Computed values

1. Zr4CoIrPt2Cu4Al4 in #121: vdW-DF3-opt2 (remark: doubtful: it includes the strain energy of another functional's geometry) ΔE_mix vs. P-4m2 Zr2IrPtCu2Al2 and P-4m2 Zr2CoPtCu2Al2 -3.721 meV per atom